compound	system	theory	remark	IP [eV]
WS2	atomically thin sheet, with the lattice vectors of WSe2	optB88-vdW	-	5.65
Y2Se2Te	atomically thin sheet	DFT (LDA)	-	5.94
Bi2Sb2Te3Se3	atomically thin sheet, under an in-plane biaxial strain of +0.8%	HSE06@PBE	-	5.58
InB2N3	atomically thin sheet, uniaxial strain of +0.75% in the sheet plane, transverse to the shortest primitive vector	LAK	-	5.34
ordered GeS0.5Se0.5	atomically thin sheet	hybrid DFT (HSE06)	-	4.56
ordered ZrS0.5Se1.5	atomically thin sheet	DFT-PBEsol	-	6.39
ordered ZrS1.5Se0.5	atomically thin sheet	DFT-PBEsol	-	6.02
CdSn5O6	atomically thin sheet	DFT-PBEsol	doubtful	4.85